{"compound": "a-Si₃N₄ with 4.3 NH₂/nm² and 4.3 NH/nm²", "system": "reaction N-[C2H6ClSi]* + HfCl4 → N-HfCl3* + [C2H6ClSi]Cl at a full inhibitor layer of dichlorodimethylsilane (bound by SiMe2Cl2 + H* → SiC2H6Cl* + HCl; 2.6 per nm²), less one molecule per cell,, 1.16 nm² cell", "method": "ωB97M-V//r2SCAN+rVV10", "remark": "not checked against measurements; an unconfirmed saddle; its edge-sharing tetrahedra may be unusually reactive; one patch of a glass that a learned potential made; the slab has a lower form", "apparent barrier (transition state vs. separated reactants) [eV]": 1.52, "reaction barrier from the adsorbed state [eV]": 3.37}
{"compound": "N_1 on Pt(111)", "method": "r2SCAN+rVV10", "remark": "the program warned about an electronic state", "nearest-neighbor Pt distance at the lowest-energy site [Å]": 1.93, "adatom z coordinate at its ground-state site, with the clean surface's topmost atom at z = 0 [Å]": 1.03, "net atomic charge from Bader analysis at the most stable site [e]": -0.64, "magnitude of the adatom's Hirshfeld magnetic moment (spin only) at the lowest-energy site [Bohr magnetons]": 0.00, "E(hcp) − E(fcc) [eV]": 0.249}
{"compound": "gas-phase reaction W(PF3)3 → W(PF3)2 + PF3", "method": "ωB97M-V//PBE0-D3(BJ)", "remark": "this method missed its lab check", "BDE at 298 K [kJ mol⁻¹]": 261.8, "ΔG_rxn at 298 K and 1 bar [kJ mol⁻¹]": 196, "ΔG_rxn at 500 K and 1 bar [kJ mol⁻¹]": 150, "ΔG_rxn at 700 K and 1 bar [kJ mol⁻¹]": 104}
{"compound": "perovskite SrTiO3 with 3 Ba for Sr in 4 formula units", "system": "lowest arrangement found, (001) film at -1% biaxial strain, space group Pm, pseudocubic axes a ≤ b", "method": "PBEsol on r2SCAN+rVV10 geometries", "remark": "not checked against measurements; functionals give different space groups; for one orientation of the dopants", "average Born effective charge of Ti along the a axis [e]": 6.94, "mean titanium dynamical effective charge along the b axis [e]": 6.94, "average Born effective charge of Ti along the c axis [e]": 5.81, "average Born effective charge of O along the a axis [e]": -3.22, "mean oxygen dynamical effective charge along the b axis [e]": -3.22, "average Born effective charge of O along the c axis [e]": -2.87}
{"compound": "a Si dangling bond (backed by three Si) near the interface of Si2N2O on Si(001)", "system": "1.0 Å into the Si from interface 2, total charge 0, reaction: Si• + HF → Si-F + H", "method": "r2SCAN+rVV10", "remark": "one path at one site in one model; a route with other bond changes is lower; the released atom ends up bonded, not free; not checked against measurements", "ETS − E(DB⁰) − E(HF, gas) [eV]": 1.19}
{"compound": "bare Ru(0001) versus amorphous SiO2 with 4.1 OH per nm²", "system": "initial uptake of tricarbonyl(2,3-dimethylbutadiene)ruthenium after the inhibitor butylphosphonic acid (100 Pa; a layer with a one-molecule gap in each cell wherever it stays), precursor at 10 Pa", "method": "transition-state theory on r2SCAN+rVV10 (no better than guessing on published processes)", "remark": "this method missed its lab check on sticking probabilities; first steps on ideal surfaces, not a film's selectivity; one patch of a glass that a learned potential made; the slab has a lower form; this approach missed its lab check on selectivity; uptake on Ru(0001) is rough; uptake on SiO2 may be too high", "log10 of the relative uptake rate on Ru(0001) versus SiO₂ at 150 °C": -18.8, "log10 of the relative uptake rate on Ru(0001) versus SiO₂ at 250 °C": -15.5}
{"compound": "gas-phase reaction SiH3(iPr) → SiH3 + iPr", "method": "a collision-limit estimate on PBE0-D3(BJ)", "remark": "not checked against measurements", "log10 of the upper limit to the high-pressure-limit rate constant (s⁻¹) at 200 °C": -16.2, "log10 of the upper limit to the high-pressure-limit rate constant (s⁻¹) at 300 °C": -10.1, "log10 of the upper limit to the high-pressure-limit rate constant (s⁻¹) at 400 °C": -5.8}
{"compound": "*AlH₃F → *AlH₂F + *H on Al₃Ta(110) (Al-terminated)", "method": "rev-vdW-DF2", "remark": "this method missed its lab check; only an estimate, as no saddle converged; the top lies below the separated reactants or products", "forward barrier Ea,fwd, referenced to the adsorbed reactant [eV]": -0.05}
{"compound": "PtSi(011) slab with one I atom substituted at the Pt site 4.0 Å below its Si-terminated surface", "system": "axes b < a < c", "method": "BEEF-vdW on rescaled rev-vdW-DF2 geometries", "remark": "the same calculation in rev-vdW-DF2 missed its lab check on pure metals; a whole plane shifted sideways, so it may depend on the slab's size; metastable, as a structure with a displaced host atom lies over 1 eV lower", "E_sub (I from HI(g) − ½H₂(g), Pt to Pt(s)) [eV]": 5.83}
{"compound": "hexagonal ZnPdY", "space_group": "P-62m", "system": "r2SCAN structure", "method": "r2SCAN + SOC", "ρλ along the a axis at constant λ [×10⁻¹⁶ Ω m²]": 20.6, "c-axis ρ₀λ figure of merit in the constant-mean-free-path approximation [×10⁻¹⁶ Ω m²]": 9.15, "ρλ product (constant mean free path, from the direction-averaged conductivity) [×10⁻¹⁶ Ω m²]": 14.5}
{"compound": "Al-substituted polar orthorhombic Hf₀.₅Zr₀.₅O₂ with Al on 6.25% of cation sites and 1.56% of the O sites vacant to compensate it", "system": "(001) film at -1% biaxial strain, one quasi-random Hf15Zr15Al2O63 cell, uniform polarization reversal through the tetragonal structure", "method": "r2SCAN+rVV10", "remark": "the tetragonal structure is distorted", "mean distance moved by the anions relative to the cations [Å]": 0.494, "effective charge per anion over the polarization reversal path [e]": -2.00}
{"compound": "gaseous ZnMe⁻", "system": "singlet, anion of: methylzinc", "method": "ωB97X-D3(BJ)", "Zn Hirshfeld charge [e]": -0.47, "Hirshfeld fragment charge of the CH3 ligand [e]": -0.53}